DFT results

Calculations on neutral antisite Zr on the Ga sublattice in Zr₄CoGa [P4/mcc] (simulation box of 24 atoms) with r2SCAN+rVV10 yield a DOS near EF (about ±0.4 eV) of 1.119 states/eV per atom.
Calculations on CoGeO₃ [C2/c] with PBEsol+DMFT yield a largest local d moment surviving at long times in the paramagnet of 2.888 Bohr magnetons and a largest instantaneous d-shell moment m_inst of 2.909 Bohr magnetons.
Calculations on the (100) surface of Mg5Zn4 [I4/mmm] (17.5 Å film) with GGA-PBEsol yield a surface energy per unit area of 0.8 J m⁻².
Calculations on Cd incorporated on the Au sublattice (next to 2 In, 2 Sb and 2 Sn) in Au₄InSnSb₂ [I4/mmm] (site fraction 1/16) with r²SCAN yield a DOS near EF (about ±0.4 eV) of 0.444 states/eV per atom.
With N12, we obtain for Co incorporated on the Ir sublattice in CaIrP [P2₁3] (site fraction 1/8) a substitutional energy of 0.4 eV.
Calculations on Hf4SnAsN2 [P-6m2] with r²SCAN yield a lattice parameter along the a axis of 3.335 angstrom and a c of 13.20 angstrom.
Calculations on a 2D slab of V₂CdBr₆ with r²SCAN yield a largest on-site spin moment of 2.714 Bohr magnetons.
With r2SCAN+SOC, we obtain for the WCuAl (0001) surface [P3₁12] (4.2 Å thick layer) (remark: doubtful: it includes the strain energy of another functional's geometry) a surface energy per unit area of 1.8 J m⁻².
With r²SCAN, we obtain for BeHg₃Te₄ [I4̄2m] an atomic volume of 32 Å3/atom.
Calculations on neutral antisite Ga on the Al sublattice in Ru₃GaAl₂ [Cmmm] (simulation box of 24 atoms) with v2-sregTM yield a DOS near EF (about ±0.4 eV) of 0.762 states/eV per atom.
With DFT-LDA, we obtain for the Au₃Zn (112̄0) surface [P6̄m2] (4.4 Å thick layer) a vacuum work function of 4.8 eV.
Calculations on the Zr₂PtPdGa₂ (112̄0) surface [P6̄m2] (8.9 Å thick layer) with r²SCAN yield a mean nearest-neighbor separation of 2.651 angstrom, a distance between the top and bottom atomic planes of the slab of 7.173 angstrom and a smallest interatomic separation of 2.514 angstrom.
With SevenNet-l3i5 (machine-learned potential), we obtain for Zr8N3O2 [C2/m] an atomic volume of 15 Å3/atom.
With BEEF-vdW, we obtain for Ba3Zn2Sn2Pb2 [Cm] (remark: doubtful: it includes the strain energy of another functional's geometry) a mixing enthalpy with respect to C2/m Ba₃Zn₂Sn₄ and C2/m Ba₃Zn₂Pb₄ of 7.452 meV per atom.
Calculations on SrMg2PtSi [I4mm] with r²SCAN yield a DOS near EF (about ±0.4 eV) of 0.390 states/eV per atom.
With r2SCAN+rVV10, we obtain for a neutral Cu-on-Ir antisite (next to 8 Al, 3 Cu and 3 Ir) in IrNi2CuAl4 [Pmm2] (32-atom cell, from the pure elements) a formation enthalpy of 1.4 eV.
Calculations on the LaRhGe (001) surface [C2/m] (5.2 Å thick layer) with r2SCAN+SOC (remark: doubtful: it includes the strain energy of another functional's geometry) yield a surface energy per unit area of 0.8 J m⁻².
Calculations on Gd incorporated on the La sublattice in rhombohedral LaGaO₃ [R3̄c] (site fraction 1/8) with r²SCAN yield a cell spin magnetic moment of 7 Bohr magnetons and a largest on-site spin moment of 6.942 Bohr magnetons.
With HSE, we obtain for MoAl₁₂ [Im3̄] a DOS near EF (about ±0.4 eV) of 0.265 states/eV per atom.
With vdW-DF, we obtain for Al₅GaN₂As₄ [Cm] a DOS near EF (about ±0.4 eV) of 0.107 states/eV per atom.
With SevenNet-0 (machine-learned potential), we obtain for C incorporated on the N sublattice (next to 3 Mg, 2 Ta and 1 Ti) in Mg₄Ta₃TiN₈ [R3̄m] (site fraction 1/16) a substitutional energy of 1.6 eV.
Calculations on Ag2GaAl4 [R-3m] with r²SCAN yield a lattice parameter along the a axis of 2.935 angstrom and a c of 46.24 angstrom.
With r²SCAN, we obtain for In₆TeO₁₂ [R3̄] a median optical transition energy E_med of 9.057 eV.
Calculations on the Ge₅Si (100) surface [P2₁/m] (film thickness: 13.8 Å, termination: H) with WC yield an electron affinity χ of 3.7 eV.
With HSE, we obtain for neutral antisite Pd on the Si sublattice in Pd₈Si₂P [P1̄] (simulation box of 33 atoms) a DOS near EF (about ±0.4 eV) of 0.310 states/eV per atom.
With HSE, we obtain for As incorporated on the O sublattice in ilmenite CdSnO₃ (site fraction 1/24) (remark: doubtful: it includes the strain energy of another functional's geometry) a substitutional energy of 6.0 eV.
Calculations on Ag₂ZnGeSe₄ [C2] with HSE yield a computed band gap of 1.3 eV.
With GGA-PBEsol, we obtain for Sr₄P₂ClBr [P2/m] a B0 of 33 GPa.
Calculations on InGa₃P₃Sb [Pm] with r²SCAN yield a lattice parameter along the a axis of 7.030 angstrom, a b-axis length of 4.060 angstrom and a c of 7.051 angstrom.
Calculations on the (001) surface of BaNi3Ga2 [P-1] (13.9 Å film) with r²SCAN yield a mean nearest-neighbor separation of 2.496 angstrom, a distance between the top and bottom atomic planes of the slab of 11.28 angstrom and a smallest interatomic separation of 2.300 angstrom.
Calculations on Pd13In3 [Amm2] with r²SCAN yield a lattice parameter along the a axis of 8.139 angstrom, a b-axis length of 7.596 angstrom and a c of 8.151 angstrom.
With HSE, we obtain for a neutral O interstitial in Ta3VN4 [P-6m2] (32-atom cell, from the pure elements) (remark: doubtful: it includes the strain energy of another functional's geometry) a formation enthalpy of 5.1 eV.